formula  space group  system  theory  remark  result
PdAl2F6  Fm-3m  on the lattice of PdTl2F6  r2SCAN  without LO-TO splitting  top zone-centre optical mode 584 cm^-1
Zr3NbCN3  Amm2  -  LDA  -  density of states within about 0.2 eV of the Fermi energy 0.329 states/eV per atom
zinc-blende gallium mononitride  F-43m  -3% (110) biaxial strain, out-of-plane dimension fixed  Stillinger-Weber (force field)  -  E(ε) − E(0) 32.66 meV atom⁻¹; avg. in-plane stress (+ = tension) -16.17 GPa
TiMoCu2  Imm2  -  BEEF-vdW  -  density of states within about 0.2 eV of the Fermi energy 1.201 states/eV per atom; mean Fermi speed 1.830 10⁵ m/s
La2SH4  R-3m  keeping the Ac2SH4 lattice  DSH  -  theoretical minimum direct band gap 3.339 eV
Mg3Al3Sb3SO2  Cm  keeping the Cd3Al3Sb3SO2 lattice  SevenNet-l3i5 (machine-learned potential)  -  lowest optical phonon frequency at Γ (imaginary shown as negative) -44.42 cm^-1
NbPtAl2  P4/mmm  -  PET-OMAD-S (machine-learned potential)  without LO-TO splitting  top zone-centre optical mode 344 cm^-1
Sc2RhSn  P4/mmm  -  PBEsol  -  density of states within about 0.2 eV of the Fermi energy 0.542 states/eV per atom; mean Fermi speed 4.061 10⁵ m/s; isotropic shear modulus μ (Hill approximation) 32.76 GPa; Hill Young's modulus EH 88.56 GPa; stiffness matrix element C11 151.9 GPa; stiffness matrix element C12 59.35 GPa
Ta4Nb2C5N  Cm  -  SevenNet-l3i5 (machine-learned potential)  -  incompressibility 294 GPa
Ta3Ru  Pm-3n  keeping the Mo3Ru lattice  r2SCAN  -  mean nearest-neighbour distance 2.551 Å; ⟨d⟩ from the Ta site to its 14 NNs 2.880 Å
Pb2ZnSeTe2  I-4m2  -  PBEsol  -  formation energy -0.21 eV per atom
WMo2S4Te2  Cm  +2% uniaxial strain along [010], other dimensions held  rVV10  without LO-TO splitting  top zone-centre optical mode 397 cm^-1